First-principles data

Formula  Symmetry  Case  Method  Result
SnHg3S4  I-42m  (100) surface, 6.0 Å film  HSE06  calculated E_g (direct) 2.694 eV
Ti4C2PSe  P-6m2, No. 187  Si_C defect, 1 out of 8  N12  DOS near E_F (about ±0.4 eV) 0.428 states/eV per atom
PdAg5Sn2  P3m1, No. 156  -  PBEsol  unit cell dimension a 3.064 Å; c-axis lattice parameter 18.11 Å; density 9.962 g/cc; mean nearest-neighbour distance 2.817 Å; shortest interatomic distance d_min 2.698 Å
HfTi9Ge6  P312  -  r2SCAN  DOS near E_F (about ±0.4 eV) 0.675 states/eV per atom